[DFT (PBE)] Cr2AlAs (space group P21) (remark: doubtful: it includes the strain energy of another functional's geometry): formation energy = 0.0 eV atom⁻¹